Computed values

When Yb3Ir4Ge13 in No. 223 is calculated with r2SCAN, the net magnetization is 0.013 T and the spin polarization of the density of states at the Fermi level is -23 %.
We ran r2SCAN with spin–orbit coupling on KNa3WO5 in No. 12 and found that its magnitude of the valence-band spin splitting is 0.00 meV, its valence-band linear Rashba/Dresselhaus spin-splitting coefficient is 0.00 eV Å, its spin splitting of the conduction band is 0.00 meV and its spin-splitting coefficient αCB is 0.00 eV Å.
When Cs2Sn2SeS2 in No. 12 is calculated with r2SCAN+rVV10, the hole effective mass along [010] is 0.39 m0, the hole effective mass along [100] is 0.57 m0 and the out-of-plane hole effective mass (⊥ ab) is 1.1 m0.
When Nb4C3N in No. 13 is calculated with r2SCAN, the plasma frequency is 5.09 eV, the root-mean-square Fermi velocity is 6.44 ×10⁵ m/s, the product of resistivity and mean free path is 12.7 ×10⁻¹⁶ Ω m², the ωp,min is 4.61 eV, the plasma frequency along the direction where it is highest is 5.65 eV and the electrical resistivity times electron mean free path (ρ·λ) for transport along the best axis is 10.6 ×10⁻¹⁶ Ω m².
When K6SrI8 in Fm-3m is calculated with r2SCAN+rVV10, the average net Bader charge per K atom is 0.83 e, the average net Bader charge per Sr atom is 1.54 e and the average net Bader charge per I atom is -0.81 e.
We ran r2SCAN+U on NiP4O11 in P-1 and found that its average net Bader charge per Ni atom is 1.50 e, its average net Bader charge per P atom is 3.89 e and its average net Bader charge per O atom is -1.55 e.
We ran r2SCAN on AmMg2FeH8 in No. 164 and found that its E_form is -0.39 eV/atom.
We ran r2SCAN+U+rVV10 on LiMnH4P4O14 in P-1 and found that its mean-field ordering temperature is 6.7 K, its asymptotic Curie temperature is -6.5 K, its total magnon bandwidth W_mag is 0.87 meV, its highest magnon speed is 0.69 km s⁻¹ and its velocity of the slowest spin waves is 0.01 km s⁻¹.
We ran r2SCAN on SrY2PdO5 in No. 127 and found that its energy separation ΔE to the next valence band is 0.00 eV.
We ran r2SCAN on LaMgZn2 in Fm-3m and found that its number of electrons in occupied 5d states per La atom is 3.5, its DOS-weighted average of E − EF over occupied La 5d states is -2.02 eV, its number of electrons in occupied 4f states per La atom is 0.2, its DOS-weighted average of E − EF over occupied La 4f states is -1.06 eV, its number of electrons in occupied 3d states per Zn atom is 9.9 and its DOS-weighted average of E − EF over occupied Zn 3d states is -7.43 eV.
We ran r2SCAN+rVV10 on K3NbTe4 in No. 217 and found that its convex hull distance ΔE_hull is 20 meV/atom, its crystal binding energy relative to isolated atoms is 3.38 eV/atom, its ρ is 3.96 g/cm³ and its ΔHf (incl. SOC) is -0.934 eV/atom.
When RbZn2(SeO3)2(OH) in No. 2 is calculated with r2SCAN with spin–orbit coupling, the magnitude of the valence-band spin splitting is 0.00 meV, the valence-band linear Rashba/Dresselhaus spin-splitting coefficient is 0.00 eV Å, the spin splitting of the conduction band is 0.00 meV and the spin-splitting coefficient αCB is 0.00 eV Å.
When Ac2GeMoO8 in I-4 is calculated with HSE06, the computed band gap Eg is 3.91 eV.
We ran r2SCAN on Ta6RhPt in No. 200 and found that its lightness in the CIE L*a*b* color space is 84, its a* (CIELAB colour) is 0.00, its CIE 1976 b* coordinate is -4 and its CIE 1976 a,b chroma is 4.
When Ca2Ir3Ge in R-3m is calculated with r2SCAN, the average net Bader charge per Ca atom is 1.35 e, the average net Bader charge per Ir atom is -0.95 e and the average net Bader charge per Ge atom is 0.15 e.
We ran r2SCAN on TiCuAg in No. 129 and found that its plasma frequency is 3.78 eV, its root-mean-square Fermi velocity is 5.25 ×10⁵ m/s, its product of resistivity and mean free path is 19.6 ×10⁻¹⁶ Ω m², its ωp,min is 3.07 eV, its plasma frequency along the direction where it is highest is 4.09 eV and its electrical resistivity times electron mean free path (ρ·λ) for transport along the best axis is 16.8 ×10⁻¹⁶ Ω m².
When NiZr2N2 in I4/mmm is calculated with r2SCAN, the dNN(Ni–N) is 1.91 Å and the dNN(Zr–N) is 2.24 Å.
We ran r2SCAN on Rh4Zn3Si in No. 166 and found that its rigidity modulus is 92.7 GPa, its Young modulus is 243 GPa, its lateral contraction ratio ν is 0.31, its ρ is 10.1 g/cm³, its bulk modulus is 213 GPa and its elastic anisotropy (universal index) is 0.13.
When CsPb(CO3)2 in No. 15 is calculated with r2SCAN, the volume is 16.2 Å³ per atom.
When RbCoF4 in No. 2 is calculated with r2SCAN+U, the average net Bader charge per Rb atom is 0.93 e, the average net Bader charge per Co atom is 1.96 e and the average net Bader charge per F atom is -0.72 e.
When CaMgCd4 in No. 12 is calculated with r2SCAN, the plasma frequency is 6.29 eV, the root-mean-square Fermi velocity is 9.61 ×10⁵ m/s, the product of resistivity and mean free path is 12.4 ×10⁻¹⁶ Ω m², the ωp,min is 6.17 eV, the plasma frequency along the direction where it is highest is 6.50 eV and the electrical resistivity times electron mean free path (ρ·λ) for transport along the best axis is 12.3 ×10⁻¹⁶ Ω m².
We ran r2SCAN on Ca3YPu2N6 in No. 12 and found that its site-projected magnetic moment of Pu is 3.40 μB.
When La2AgGa3 in No. 69 is calculated with r2SCAN, the imaginary part of the interband dielectric function at 3 eV is 8.6 and the imaginary part of the interband dielectric function at 5 eV is 9.0.
We ran r2SCAN on Hf3TaZn2 in No. 123 and found that its imaginary part of the interband dielectric function at 3 eV is 16 and its imaginary part of the interband dielectric function at 5 eV is 8.3.
When C13H16BNO2 in No. 15 is calculated with r2SCAN+rVV10, the single-crystal elastic constant C44 is 2.8 GPa, the single-crystal elastic constant C55 is 3.7 GPa, the single-crystal elastic constant C66 is 1.3 GPa, the single-crystal elastic constant C15 is -0.5 GPa, the single-crystal elastic constant C25 is 2.4 GPa and the single-crystal elastic constant C35 is -2.3 GPa.
When La2Mn3Cu9As7 in No. 174 is calculated with r2SCAN, the lightness in the CIE L*a*b* color space is 77, the a* (CIELAB colour) is -1, the CIE 1976 b* coordinate is 2 and the CIE 1976 a,b chroma is 2.
We ran r2SCAN on RbPdTl in No. 11 and found that its dNN(Pd–Tl) is 2.79 Å and its dNN(Rb–Pd) is 3.37 Å.
When Y4CAsSe2 in No. 10 is calculated with r2SCAN, the electric field gradient Vzz at C is -0.24 ×10²¹ V/m², the C quadrupolar asymmetry parameter ηQ is 0.40, the electric field gradient Vzz at As is 1.59 ×10²¹ V/m², the As quadrupolar asymmetry parameter ηQ is 0.15, the magnitude of e²qQ/h at the As site is 11.9 MHz and the highest-frequency As NQR line is 5.99 MHz.
When Ac2PH2Cl in No. 164 is calculated with r2SCAN, the number of electrons in occupied 6d states per Ac atom is 1.8, the number of electrons in occupied 5f states per Ac atom is 0.4, the mean energy of the filled actinium 5f states measured from the valence band edge is -1.93 eV, the number of electrons in occupied 3p states per P atom is 3.8, the mean energy of the filled phosphorus 3p states measured from the valence band edge is -0.70 eV and the number of electrons in occupied 1s states per H atom is 1.1.
We ran r2SCAN on Pd2Cu5Al in No. 55 and found that its electric field gradient Vzz at Pd is -3.61 ×10²¹ V/m², its Pd quadrupolar asymmetry parameter ηQ is 0.28, its magnitude of e²qQ/h at the Pd site is 57.5 MHz, its highest-frequency Pd NQR line is 17.0 MHz, its electric field gradient Vzz at Al is 1.81 ×10²¹ V/m² and its Al quadrupolar asymmetry parameter ηQ is 0.08.
We ran r2SCAN+rVV10 on Y4RhTe3 in No. 13 and found that its worst-axis ρ0λ is 56.0 ×10⁻¹⁶ Ω m².
We ran HSE06 on Ba2AgAs in No. 166 and found that its computed smallest direct gap is 1.18 eV and its computed band gap in the presence of spin-orbit coupling is 1.08 eV.